Simulation summary

Calculations on CaPd<sub>2</sub>AsP<sub>3</sub> (Imm2) ((001) in-plane biaxial strain of +2.4%) with PET-OMat-S (machine-learned potential) yield a volume per atom of 21 A^3/atom.